formula, theory, remark, result
"a single Ag adatom on Si(100)-(2×1), with one Cl on each dimer atom", transition-state theory on PBEsol with r²SCAN+rVV10's prefactor, "the same calculation in r2SCAN+rVV10 missed its lab check on barriers; only a scale, as the barrier is under 3 kT", "rate constant k_hop(400 °C) per path, easiest direction 6.6e+10 s⁻¹"
single adatom of Mo on Cu(111) with one quarter of its top-layer sites taken by In, transition-state theory on PBEsol with r²SCAN+rVV10's prefactor, not checked against measurements; functionals disagree on its spin; the added element's arrangement is assumed, "rate constant k_hop(25 °C) per path, easiest direction 420 s⁻¹; rate constant k_hop(100 °C) per path, easiest direction 37000 s⁻¹; rate constant k_hop(250 °C) per path, easiest direction 6e+06 s⁻¹; rate constant k_hop(400 °C) per path, easiest direction 1e+08 s⁻¹"
a single Mo adatom on one layer of pseudomorphic Ru on Mo(110), transition-state theory on r²SCAN+rVV10, "not checked against measurements; the added element's arrangement is assumed; the prefactor is assumed, and may be tenfold off", "rate constant k_hop(25 °C) per path, easiest direction 64 s⁻¹; rate constant k_hop(100 °C) per path, easiest direction 13000 s⁻¹; rate constant k_hop(250 °C) per path, easiest direction 6e+06 s⁻¹; rate constant k_hop(400 °C) per path, easiest direction 1.9e+08 s⁻¹"
a single W adatom on W(110) with Ru in a quarter of its top layer, transition-state theory on PBEsol with r²SCAN+rVV10's prefactor, not checked against measurements; the added element's arrangement is assumed, "rate constant k_hop(25 °C) per path, easiest direction 7.3e-11 s⁻¹; rate constant k_hop(100 °C) per path, easiest direction 2.4e-06 s⁻¹; rate constant k_hop(250 °C) per path, easiest direction 0.34 s⁻¹; rate constant k_hop(400 °C) per path, easiest direction 240 s⁻¹"
single adatom of Cu on Ru(0001) with one quarter of its top-layer sites taken by Pb, transition-state theory on r²SCAN+rVV10 with PBEsol's prefactor, not checked against measurements; the slab's magnetism may be an artefact; the added element's arrangement is assumed, "rate constant k_hop(25 °C) per path, easiest direction 79 s⁻¹; rate constant k_hop(100 °C) per path, easiest direction 12000 s⁻¹; rate constant k_hop(250 °C) per path, easiest direction 3.6e+06 s⁻¹; rate constant k_hop(400 °C) per path, easiest direction 8.5e+07 s⁻¹"
a single Ru adatom on Co(0001) with Ti in a quarter of its top layer, transition-state theory on RPBE, not checked against measurements; the added element's arrangement is assumed, "rate constant k_hop(25 °C) per path, easiest direction 610 s⁻¹; rate constant k_hop(100 °C) per path, easiest direction 52000 s⁻¹; rate constant k_hop(250 °C) per path, easiest direction 8.4e+06 s⁻¹; rate constant k_hop(400 °C) per path, easiest direction 1.4e+08 s⁻¹"
one adsorbed Cu atom on the bare (100) surface of MgO, transition-state theory on PBEsol with r²SCAN+rVV10's prefactor, the same calculation in r2SCAN+rVV10 missed its lab check on barriers, "rate constant k_hop(25 °C) per path, easiest direction 2200 s⁻¹; rate constant k_hop(100 °C) per path, easiest direction 140000 s⁻¹; rate constant k_hop(250 °C) per path, easiest direction 1.5e+07 s⁻¹; rate constant k_hop(400 °C) per path, easiest direction 2e+08 s⁻¹"
lone iridium adatom on Ir(100), transition-state theory on r²SCAN+rVV10, this method missed its lab check on barriers, "rate constant k_hop(25 °C) per path, easiest direction 2.4e-09 s⁻¹; rate constant k_hop(100 °C) per path, easiest direction 3.9e-05 s⁻¹; rate constant k_hop(250 °C) per path, easiest direction 2.4 s⁻¹; rate constant k_hop(400 °C) per path, easiest direction 1100 s⁻¹"